Computed values

r²SCAN-D4//ωB97X-D3(BJ) gives the gas-phase adduct of MoOCl3 with N2H4 preceding protonolysis to MoO(NH2NH)Cl2 and HCl (calculated as a doublet) (remark: not checked against measurements) a ΔH(298 K) relative to separated reactants of -136.1 kJ/mol. rev-vdW-DF2 gives an adlayer of NH on Ir(100) (1.19 nm² cell) (remark: the surface itself rearranges; lies above a mixture of thinner and denser layers in rev-vdW-DF2) a Φ(θ = 9.2 nm⁻²) of 2.99 eV and an average net Bader charge on each adsorbate at 9.2 nm^-2 of -0.58 e.